Simulation summary

formula & space group & functional & remark & net magnetization [μB/atom] \\
\hline
CuBe2AlSe4 & Cmc2_1 & hybrid DFT (HSE06) & - & 0.0 \\
Li5Zn2Al & R-3m & DFT (PBE) & - & 0.0 \\
Mn3InCr2O9 & P6_3cm & DFT (r2SCAN) & - & 0.7 \\
Cs2MnTeO6 & P-6m2 & r2SCAN+U & - & 0.0 \\
Mg2AlO2(BO3) & P2/m & DFT (r2SCAN) & - & 0.0 \\
orthorhombic NdNiO3 & - & DFT (PBE) & 4f moments left out & 0.2 \\
tetragonal KSbF6 & P4_2/mcm & DFT (PBE) & - & 0.0 \\
Na3AgBi2O6 & C2 & DFT (r2SCAN) & - & 0.0 \\
TlLuOS & P6_3mc & r2SCAN+rVV10 & - & 0.0 \\
ScUO4 & P2/c & DFT (r2SCAN) & - & 0.0 \\
Sr2CaF6 & I4/mmm & DFT (r2SCAN) & - & 0.0 \\
pretulite (ScPO4) & - & DFT (PBE) & - & 0.0 \\